MnFe14Co (#65), V_{Fe}^{0} (site 3 of 6), 32-atom supercell, referenced to the pure elements by PBEsol => formation enthalpy 2.4 eV
IrCoPt (#107) by SOGGA => density of electronic states g(E) within roughly 0.4 eV on either side of the Fermi level 1.271 states/eV per atom, maximum spin magnetic moment on a single atom 1.656 Bohr magnetons
Sn3S4Se2 (#146), free-standing 2D crystal, 2-layer-thick film by rVV10 => hole effective mass (harmonic mean over directions) 0.521 m0
Ir3ZnGa2 (110) (#123), 4.3 Å thick layer by PET-MAD-S 1.6 (machine-learned potential) => surface energy γ 1.9 J/m^2
FeCo4 (#164), Ru_{Fe}, 16.7% Ru-doped by r2SCAN+rVV10 (remark: doubtful: the k-mesh, or the interpolation on it, may be too coarse) => net spin magnetization integrated over the cell 56.57 Bohr magnetons
Au5Sn4 (I4/m), (110) surface, 14.4 Å film by HSE06 => density of electronic states g(E) within roughly 0.2 eV on either side of the Fermi level 0.339 states/eV per atom
Ti2Co2NiSi4 (#164) by r2SCAN => average volume per atom 14 Å^3/atom
Sc6SiSe3S2 (C2/m) by r2SCAN+SOC (remark: doubtful: it includes the strain energy of another functional's geometry) => enthalpy of formation -1.8 eV per atom
Co2Cu2Al (R-3m) by r2SCAN => minimum optical phonon frequency ω_min at the Γ point (imaginary modes negative) 87.09 cm^-1
RhBr3, sheet by HSE06 => lattice parameter a 6.344 Å, distance between the outermost atomic planes 2.786 Å
Hf2ZrRhAu2Al3 (#38), Ti_{Zr}, 1 in every 4 substituted by r2SCAN+D3(BJ)-ATM => ΔE_sub 0.7 eV
β-rubidium silanide (110), 14.0 Å thick layer by HISS+SOC => calculated VBM–CBM gap 3.3 eV
Hf3Ir2CuAl3 (10-10) (#189), 6.2 Å thick layer by PET-OMat-S (machine-learned potential) => surface energy γ 2.0 J/m^2
Ga4Al3As7 (Imm2), P substituting for As (site 4 of 7), 1 in 14 by LDA (remark: doubtful: it includes the strain energy of another functional's geometry) => ΔE_sub -0.1 eV
Hf2ZrSe2Te4 (#156), Se_{Zr}^{0}, 36-atom supercell by r2SCAN+D3(BJ) => mean outward displacement of first-shell atoms from the defect site 0.037 Å, largest displacement magnitude among host-lattice atoms 0.182 Å
Cd4Zn2S5Te (#156), Li_{Zn} (next to 4 S), 1 in every 6 substituted by PBEsol => calculated maximum gap around the Fermi energy 0.852 eV, calculated highest occupied to lowest unoccupied eigenvalue gap 0.000 eV